Calculated properties

* clean α-Al$_{2}$O$_{3}$(0001) surface, surface Al atom (bonded to 3 O, and to Cl of the adsorbate; 0.4 Å above the adsorbate-free surface's top heavy atom; one of 3 alike) beside the adsorbed product of the step MoCl5 → MoCl4* + Cl*, areal coverage of 0.73 per square nanometer: HSE06 ΔSCF on r²SCAN+rVV10 geometries (remark: its lab check passed, but had no case like this; the product may have lower forms) Al 2p3/2 core-level shift with respect to the substrate line 0.39 eV
* cluster of 3 iridium atoms on the (101) face of α-cristobalite SiO$_{2}$ bearing 4.9 silicon-bound CH$_{3}$ groups per square nanometer, lowest-energy flat-lying configuration: r²SCAN+rVV10 min. d(Ir–Ir), intracluster 2.38 Å, d$_{min}$ to surface H 1.76 Å, Σq_Bader over the cluster atoms -0.10 e, net spin magnetization of the cluster by Hirshfeld partitioning 2.8 Bohr magnetons, E$_{adh}$ (vs. isolated cluster at its as-adsorbed geometry, positive if bound) 1.82 eV
* zincite (zinc oxide), $\mathrm{V_{O}}$–$\mathrm{V_{Zn}}$ pair, charge +2, spin 1, about Cs symmetry, nucleus: Zn with 4 O at 1.90 to 2.00 Å, 4.69 Å from the atom with the most spin: PBEsol on HSE06 geometries (remark: the isotropic part lacks core polarization) a$_{iso}$(⁶⁷Zn) -3.17 MHz, axial hyperfine parameter b(⁶⁷Zn) (where A∥ = a + 2b) 0.82 MHz
* the gas-phase dissociative electron attachment e⁻ + SnMe(OMe)2 → Sn(OMe)2⁻ + CH3: PBE0-D3(BJ)//ωB97X-D3(BJ) (remark: not checked against measurements) thermochemical onset at 0 K 0.09 eV
* *MoO(NH)(OH)Cl → *MoO(OH)Cl + *NH on β-Mo$_{2}$N(001) (Mo/N-terminated): rev-vdW-DF2 (remark: this method puts whole depositions too far uphill) energy of reaction with all species adsorbed separately 0.28 eV
* aqueous cleavage of the Hf-O bond of Hf(OH)3-OTi(OH)3 (a cluster model of doped or mixed HfO2) by HF2⁻, microsolvated by 3 extra waters, 1 mol/L etchant, metal binds the entering ligand first: r²SCAN-D4/SMD//B3LYP-D4 (remark: this method missed its lab check; the vibrations don't confirm a saddle; includes the metal's uptake of water; the metal may hold too few waters; forms with a further bridge, which can be much lower, were left out) Gibbs energy of activation Δ‡G for TS1 measured from the isolated reactants (formation of the Hf-F bond, 25 °C) -26.4 kJ mol⁻¹
* gaseous WCl5(OH2), name: aquapentachlorotungsten: ωB97M-V//ωB97X-D3(BJ) W(5d) character of the hole left by vertical ionisation 61 %, Cl(3p) character of the hole left by vertical ionisation 35 %, r$_{rms}$ of the orbital vacated on vertical ionisation 1.8 Å
* tantalum carbide (space group Fm$\bar{3}$m), diffusion of interstitial Pt: RPBE on r²SCAN geometries (remark: not checked against measurements) migration barrier in all three dimensions 2.74 eV, E$_{sol}$ of Pt at the highest saddle point (μ_Pt = E$_{bulk}$) 11.17 eV, ΔE (true interstitial − most stable form, on a host atom's site) 0.89 eV, migration barrier for purely interstitial diffusion, without occupying a host lattice site 1.86 eV
* Cu2O(100) with 5.6 bridging OH per nm² (a model of copper's native oxide), HfCl4 adsorbed on a full inhibitor layer of acetylacetone (enol) (bound by Hacac + OH* → C5H7O2* + H2O; 2.8 per nm²), 1.43 nm² cell: r²SCAN+rVV10 (remark: not checked against measurements) molecular adsorption energy (negative if bound) -0.33 eV
* amorphous InGaZnO$_{4}$ with a low mass density of 5.53 g cm⁻³, O atom (neighbours Ga at 1.80 Å (which has 4 O), Zn at 1.98 Å (4 O), In at 2.06 Å (3 O); 1.76 Å from the defect) at an O vacancy (charge +1; the missing O was bonded to 3 In and 1 Ga; nearest metals Ga at 2.2 Å, In at 2.3 Å, In at 2.4 Å, In at 2.8 Å and In at 3.0 Å): LAK on r²SCAN geometries (remark: a learned potential made the glass; this form is never the stable one in HSE06) s-orbital spin population in the atom's PAW sphere 0.004 electrons, l = 1 projected spin population in the atom's PAW augmentation sphere 0.065 electrons
* an extra F atom in amorphous Mo2C, mean over cells, without zero-point energy: RPBE on rescaled r²SCAN geometries (remark: not checked against measurements; a most stable site has a host atom moved to another place, and a lower one may have been missed; an unconverged hop may be higher; a site's energy may be too low, if the glass itself settled; for H in metallic glasses such barriers are mostly above the measured ones; a learned potential made the glass) diffusivity activation energy (E$_{a}$) 2.08 eV
* free-standing 2H-WSe$_{2}$ monolayer containing C_Se next to V_Se in the opposite Se sublayer: r²SCAN+rVV10 (remark: not checked against measurements) formation energy when neutral (from graphite and solid Se) 4.74 eV